DFT results

[r²SCAN] monoclinic RuHfTi4C2N4 in No. 5: ρ = 7.524 g/cc, mean NN distance = 2.092 angstrom, a-axis lattice constant = 5.303 angstrom, unit-cell edge length b = 9.245 angstrom, lattice constant c = 5.263 angstrom, lattice angle β of the conventional cell = 109.5 deg
[GGA-PBE] orthorhombic LiNaO8Cl2 in No. 38: ρ = 2.309 g/cc, mean NN distance = 1.595 angstrom, unit-cell edge length b = 6.817 angstrom, average distance between Li and its 8 nearest neighbours = 2.498 angstrom
[GGA-PBEsol] Pd2TeSe3 in P21: ρ = 7.825 g/cc, mean NN distance = 2.562 angstrom, a-axis lattice constant = 6.258 angstrom, unit-cell edge length b = 6.250 angstrom, lattice constant c = 6.266 angstrom, lattice angle β of the conventional cell = 90.95 deg
[GGA-PBEsol] tetragonal In4As2PSb in No. 82: ρ = 5.455 g/cc, mean NN distance = 2.619 angstrom, a-axis lattice constant = 6.146 angstrom, lattice constant c = 12.28 angstrom, average distance between P and its 4 nearest neighbours = 2.576 angstrom, average distance between As and its 4 nearest neighbours = 2.646 angstrom
[GGA-PBEsol] Co3Pd in Pm-3m: ρ = 10.18 g/cc, mean NN distance = 2.537 angstrom, a-axis lattice constant = 3.588 angstrom, average distance between Pd and its 12 nearest neighbours = 2.537 angstrom, average distance between Co and its 12 nearest neighbours = 2.537 angstrom
[GGA-PBEsol] cubic Na4HF3 in No. 221: ρ = 2.463 g/cc, mean NN distance = 2.329 angstrom, a-axis lattice constant = 4.658 angstrom, average distance between F and its 6 nearest neighbours = 2.329 angstrom, average distance between H and its 6 nearest neighbours = 2.329 angstrom
[GGA-PBEsol] tetragonal Na2BrCl in No. 123: ρ = 2.796 g/cc, mean NN distance = 2.881 angstrom, average distance between Br and its 6 nearest neighbours = 2.883 angstrom, average distance between Cl and its 6 nearest neighbours = 2.883 angstrom
[GGA-PBEsol] orthorhombic Al4Y in No. 74: ρ = 3.510 g/cc, mean NN distance = 2.768 angstrom, a-axis lattice constant = 4.426 angstrom, unit-cell edge length b = 6.186 angstrom, lattice constant c = 13.60 angstrom, average distance between Y and its 13 nearest neighbours = 3.086 angstrom
[GGA-PBE] rhombohedral Co2CdSb2P6O24 in No. 148: ρ = 3.790 g/cc, mean NN distance = 1.616 angstrom, a-axis lattice constant = 8.477 angstrom, lattice constant c = 22.04 angstrom, average distance between Co and its 6 nearest neighbours = 2.011 angstrom
[GGA-PBE] SnSi4Ge2C3 in Imm2: ρ = 4.439 g/cc, mean NN distance = 2.058 angstrom, a-axis lattice constant = 3.513 angstrom, unit-cell edge length b = 17.44 angstrom, lattice constant c = 5.037 angstrom, average distance between Ge and its 4 nearest neighbours = 2.380 angstrom
[GGA-PBEsol] Si2CO6 in C222: ρ = 2.617 g/cc, mean NN distance = 1.479 angstrom, a-axis lattice constant = 4.890 angstrom, unit-cell edge length b = 8.119 angstrom, lattice constant c = 5.249 angstrom, average distance between C and its 4 nearest neighbours = 1.375 angstrom
[GGA-PBE] monoclinic Al5YN6 in No. 12: ρ = 4.448 g/cc, mean NN distance = 2.047 angstrom, a-axis lattice constant = 15.59 angstrom, unit-cell edge length b = 3.000 angstrom, lattice constant c = 5.212 angstrom, lattice angle β of the conventional cell = 109.5 deg
[DFT-LDA] monoclinic CdZn4Mg3S8 in No. 6: ρ = 3.563 g/cc, mean NN distance = 2.335 angstrom, a-axis lattice constant = 6.724 angstrom, unit-cell edge length b = 3.861 angstrom, lattice constant c = 12.62 angstrom, lattice angle β of the conventional cell = 90.17 deg
[r²SCAN] thenardite (Na2SO4) in Fddd: ρ = 2.699 g/cc, mean NN distance = 1.724 angstrom, a-axis lattice constant = 5.856 angstrom, unit-cell edge length b = 9.732 angstrom, lattice constant c = 12.27 angstrom, average distance between S and its 4 nearest neighbours = 1.484 angstrom; vs experiment: density 2.663 g/cm³ (thenardite, at STP), a = 5.86 Å (oF56, on the paper's own axes)
[GGA-PBEsol] orthorhombic Ga3P2N in No. 36: ρ = 4.732 g/cc, mean NN distance = 2.096 angstrom, a-axis lattice constant = 10.86 angstrom, unit-cell edge length b = 6.236 angstrom, lattice constant c = 5.908 angstrom, average distance between N and its 4 nearest neighbours = 1.980 angstrom
[GGA-PBEsol] Cd3HgZn2Te6 in P1: ρ = 6.213 g/cc, mean NN distance = 2.689 angstrom, a-axis lattice constant = 7.757 angstrom, unit-cell edge length b = 7.765 angstrom, lattice constant c = 7.781 angstrom, average distance between Cd and its 4 nearest neighbours = 2.805 angstrom